[RPBE//r²SCAN+rVV10] unpassivated, adsorbate-free Si(001) surface, 2×1, reaction SiH3CH3(g) → SiH2CH3* + H* (dissociative adsorption) at the two atoms of one dimer (bare Si and bare Si), 2.36 nm² surface cell (remark: not checked against measurements): adsorption energy before reaction, E(adsorbed) − E(separated) = 0.07 eV, ΔE_rxn from the separated reactants to the product = -1.67 eV
[ωB97M-V//r²SCAN+rVV10] α-cristobalite SiO2(101) with 4.9 single silanols per nm², reaction O-SiH(NMe2)2* + H2O2 → O-Si(NMe2)2(OH)* + H2O (oxidant's insertion; following O-H* + SiH(NMe2)3 → O-SiH(NMe2)2* + HNMe2; the grafted Si is bonded to one O of the surface), 1.63 nm² cell (remark: not checked against measurements): adsorption energy before reaction, E(adsorbed) − E(separated) = -0.74 eV, reaction energy from separated reactants to separated products = -4.71 eV, energy change from the separated reactants to the separated products, at the energetically preferred site found = -4.82 eV, energy change from separated reactants to products still adsorbed on the surface = -5.38 eV, desorption energy of the gaseous product = 0.67 eV
[RPBE//r²SCAN+rVV10] Si(110) with H termination away from the reaction site, reaction Si2H6(g) → SiH3* + SiH3* (dissociative adsorption; SiH3 goes to the Ge atom and SiH3 to the Si atom) at two bonded surface atoms (bare Si and bare Ge), 1.25 nm² surface cell (remark: not checked against measurements): adsorption energy before reaction, E(adsorbed) − E(separated) = 0.23 eV, ΔE_rxn from the separated reactants to the product = -1.13 eV